Calculated properties

the Al adatom on Al/Ta-terminated D022 Al3Ta(112), ideal cut
functional: PBEsol
remark: not checked against measurements; uses lower magnetic states in which it wasn't relaxed
effective formation energy, measured from the perfectly stoichiometric bulk crystal at 300 °C: 0.65 eV

tetragonal Al4Ca (space group I4/mmm, No. 139), point defect Al_{i}
functional: RPBE
remark: not checked against measurements
effective E_f of the defect in stoichiometric material at 300 °C: 1.72 eV

Al adatom on Al-terminated D023 Al3Zr(001), ideal bulk truncation, energetically most favorable termination
functional: PBEsol
remark: not checked against measurements; this ideal face wouldn't be stable in equilibrium
effective formation energy, measured from the perfectly stoichiometric bulk crystal at 300 °C: 0.23 eV

orthorhombic ZrSi (space group Cmcm, No. 63), point defect v_{Zr}
functional: PBEsol
remark: the same calculation in r2SCAN missed its lab check on diffusion in compounds
effective E_f of the defect in stoichiometric material at 300 °C: 2.44 eV

Pt2Si (space group I4/mmm), interstitial Pt
functional: r2SCAN
remark: not checked against measurements
effective E_f of the defect in stoichiometric material at 300 °C: 2.87 eV

the Ti adatom on Si/Ti-terminated Mn5Si3-type Ti5Si3(10-11), ideal cut, lowest-energy termination
functional: RPBE
remark: not checked against measurements; uses lower magnetic states in which it wasn't relaxed
effective formation energy, measured from the perfectly stoichiometric bulk crystal at 300 °C: 0.28 eV

gold adatom on the aluminum/gold-terminated (10-1) face of AuAl (P21/m), ideal bulk cut, most stable termination, unit cell with β = 92°
functional: RPBE
remark: not checked against measurements; may depend on the cell's size; this ideal face wouldn't be stable in equilibrium
effective formation energy, measured from the perfectly stoichiometric bulk crystal at 300 °C: 0.05 eV

tetragonal Re2Al (space group I4/mmm, No. 139), substitutional Re on the Al sublattice paired with a single Al vacancy
functional: PBEsol
remark: the same calculation in r2SCAN missed its lab check on diffusion in compounds
effective E_f of the defect in stoichiometric material at 300 °C: 4.13 eV